Calculated properties

We ran DFT-r2SCAN on Hf3TiTa4Si4 [Amm2] and found that its mean distance from Hf to its 5 nearest neighbours is 2.749 Å.
We ran DFT-r2SCAN on Hf5ZrB3N2 [No. 1] and found that its mean distance from Hf to its 5 nearest neighbours is 2.335 Å.